Q: What does LDA give for ScSi2TaO8 (space group I-4m2)?
A: The formation enthalpy is -3.5 eV per atom.

Measurements on Sn (I41/amd) find a work function of 4.4 eV ((100) face).
Q: What does GGA-PBE give for the (100) surface plane of bct Sn (space group I4/mmm) (7.9 Å thin film)?
A: The E_vac − EF is 4.2 eV.

Q: What does GGA-PBE give for Sr2MoCrO6 (space group P4/mmm) (remark: not the ground state)?
A: The near-Fermi-level density of states (DOS, window half-width ≈ 0.4 eV) is 0.298 states/eV per atom, the spin polarisation of the electronic states near the Fermi level is 26.93 % and the maximum site-projected spin moment is 2.138 Bohr magnetons.

Task: estimate the GGA-PBE result for Zn6AlGa3O12 (space group Pm).
Answer: avg. distance from Ga to its 5 NNs 1.989 Å and avg. distance from Al to its 5 NNs 2.040 Å

Q: What does MACE-MPA-0+D3(BJ) (machine-learned potential) give for WMoSe4 (space group Pmmn)?
A: The formation enthalpy is -0.7 eV per atom.

Q: What does GGA-PBEsol give for Ru2RhCo2 (space group R3m)?
A: The cell volume per atom is 12 Å^3/atom.

In experiments on SiC (phase not stated), the mean surface energy is 2.8 J/m² (ceramic).
Task: estimate the GGA-PBE result for the (11-20) surface of SiC (space group P3m1) (6.2 Å film).
Answer: E_surf 2.5 J/m²

Task: estimate the GGA-PBEsol result for the (100) surface plane of ferroelectric orthorhombic ZrO2 (10.6 Å thin film).
Answer: valence band maximum below the vacuum level 7.2 eV

Task: estimate the rSCAN result for the (110) surface plane of KNaH2 (space group P4/mmm) (7.7 Å thin film) (remark: doubtful: it includes the strain energy of another functional's geometry).
Answer: E_surf 0.1 J/m²

Q: What does LDA give for InAl2GaO6 (space group Cm) (remark: doubtful: it includes the strain energy of another functional's geometry)?
A: The formation energy referenced to the Cm phases of InGa3O6 and InAl3O6 is 4.872 meV/atom.

Q: What does GGA-PBEsol give for a V_N^{0} center (site 2 of 2) in Ta6CN2 (space group P312) (27-atom supercell)?
A: The average displacement of first-nearest-neighbor atoms away from the defect site is 0.011 Å and the largest displacement of a host atom is 0.033 Å.

Q: What does PW91 give for In3As2Sb (space group I-4m2) (remark: doubtful: it includes the strain energy of another functional's geometry)?
A: The formation enthalpy is -0.2 eV per atom.

Q: What does PBE+D3(BJ) give for a V_S^{0} center in Ga4Te3S (space group P3m1) (32-atom supercell)?
A: The average displacement of first-nearest-neighbor atoms away from the defect site is -0.035 Å and the largest displacement of a host atom is 0.075 Å.

Q: What does MACE-MPA-0+D3(BJ) (machine-learned potential) give for a free-standing 2D crystal of SnPt2S2Te4?
A: The formation enthalpy is -0.2 eV per atom.

Q: What does LDA give for the (100) surface of Mg2SnSiN4 (space group I-4) (7.1 Å film)?
A: The E_vac − EF is 5.8 eV.

Task: estimate the GGA-PBEsol result for a Ge_Ga center in InGaZnO4 (space group R3m) (1 in every 4 substituted).
Answer: a 3.332 Å, c-axis lattice parameter 25.75 Å, mean dopant-site bond length (CN = 5) 1.880 Å and per-atom volume change ΔV/V0 1.163 %

Task: estimate the r²SCAN result for a Mg_Sc center in C15 ScAl2 (1 in every 8 substituted).
Answer: ΔE_sub 1.4 eV

Task: estimate the GGA-PBEsol result for In5P3Sb2 (space group Cm).
Answer: cell volume per atom 29 Å^3/atom

Q: What does GGA-PBEsol give for the (100) surface of CoNi2Si6 (space group I4/mmm) (5.7 Å film)?
A: The near-Fermi-level density of states (DOS, window half-width ≈ 0.2 eV) is 0.519 states/eV per atom.

Q: What does PET-MAD-S 1.6 (machine-learned potential) give for MgPb (space group Pmma) (remark: doubtful)?
A: The cell volume per atom is 26 Å^3/atom.

Q: What does r²SCAN give for a sheet of VS2?
A: The net magnetic moment μ is 0.3 μB per atom.

Task: estimate the r²SCAN+rVV10 result for the (010) surface plane of PdAuSn8 (space group C222) (17.3 Å thin film) (remark: doubtful).
Answer: near-Fermi-level density of states (DOS, window half-width ≈ 0.2 eV) 0.422 states/eV per atom

Q: What does PBE+D3(BJ) give for a free-standing 2D crystal of Sn2SeS3 (space group P-3m1) (1 monolayer)?
A: The cleaving energy is 0.3 J/m².

Task: estimate the WC result for Sr3HfTi2O9 (space group P-3m1).
Answer: electron band mass 0.58 m_e

Task: estimate the MACE-MPA-0 (machine-learned potential) result for a Cu_i^{0} center in beta-Sn3N4 (28-atom simulation cell, N-rich chemical potentials).
Answer: E_f 1.2 eV

Q: What does r²SCAN give for a V_Ge^{0} center (site 2 of 2) in 4H-Ge (32-atom supercell, referenced to the pure elements)?
A: The E_f is 2.5 eV.

Task: estimate the RPBE result for CsZnBr3 (space group P63/mmc).
Answer: electron band mass 0.37 m_e

Task: estimate the r²SCAN result for a Sb_As center (site 1 of 4) in In5PAs4 (space group Cm) (1 in every 12 substituted).
Answer: a 7.467 Å, b lattice parameter 4.312 Å, c-axis lattice parameter 17.77 Å, mean dopant-site bond length (CN = 4) 2.778 Å and per-atom volume change ΔV/V0 1.480 %

Q: What does HSE06+D3(BJ) give for the (11-20) surface plane of GaAlPSb (space group P3m1) (8.2 Å thin film)?
A: The calculated band gap is 1.8 eV.

Q: What does GGA-PBE give for Sb substituting for Pb in PbS (space group I4/mmm) (under -0.5% of biaxial strain in the (001) plane, 6.25% Sb)?
A: The a is 4.228 Å, the c-axis lattice parameter is 6.001 Å, the mean dopant-site bond length (CN = 6) is 2.881 Å and the per-atom volume change ΔV/V0 is -0.235 %.

Task: estimate the GGA-PBEsol result for Mg2SeS (space group Cm).
Answer: Debye temperature from elastic constants 280.9 K

Task: estimate the HSE06@PBE result for the (100) surface of GeSiO4 (space group Cmmm) (9.2 Å film).
Answer: electron affinity χ 5.0 eV